Computed values

DD-r2SCAN run on monoclinic gallium(III) oxide, complex of the gallium vacancy and oxygen-site sulfur, Ga site with 4 O neighbours at a mean 1.84 Å and O site with 3 Ga neighbours at a mean 1.87 Å, magnetic moment 1 μ_B at q = +2 and 0 μ_B at q = +1, metastable configuration at q = +1 (remark: it has rearranged away from the named sites; one charge is never the lowest (negative U); the same atoms are lower as another defect; the host also self-traps holes; such barriers missed their lab check, and real ones can be far lower) finished: hole capture barrier Eb (classical, CCD, initial charge state q = +1) = 1.11 eV, Marcus hole-capture barrier, q = +1 = 0.75 eV